Formula & Space group & Theory & Calculated E$_g$^dir [eV] \\
\hline
In$_3$GaSe$_4$ & P3m1, No. 156 & DFT-LDA & 0.147 \\